| crystal | case | theory | remark | result |
|---|---|---|---|---|
| elementary step CH<sub>2</sub>C(C)C(C)CHO* + O* → CH<sub>2</sub>C(C)C(C)CO* + OH* on Ru(0001) | - | RPBE//rev-vdW-DF2 | not checked against measurements | energy change of the surface reaction, each species adsorbed on its own 0.62 eV |
| bare (110) face of molybdenum | reaction Mo(NMe2)4 → Mo(NMe2)3* + NMe2* (Mo(NMe2)4 = tetrakis(dimethylamido)molybdenum) at a full inhibitor layer of acetic acid (bound by AcOH → C2H3O* + O* + ½ H2; 3.9 per nm²), 1.54 nm² supercell | r²SCAN+rVV10 | not checked against measurements; the inhibitors move aside, over an unknown barrier | reaction energy to the adsorbed products, relative to the separated reactants -0.47 eV |
| a-HfO<sub>2</sub> slab with 6.7 surface OH per nm² | reaction Hf(NO3)4 → Hf(NO3)3* + NO3*, 1.19 nm² supercell | ωB97M-V//r²SCAN+rVV10 | not checked against measurements; one patch of a glass that a learned potential made | reaction energy to the adsorbed products, relative to the separated reactants -2.88 eV |
| the reaction Ir(CO)2* → Ir(CO)* + CO* on Ir(111) | - | rev-vdW-DF2 | this method puts whole depositions too far uphill | energy change of the surface reaction, each species adsorbed on its own -0.04 eV |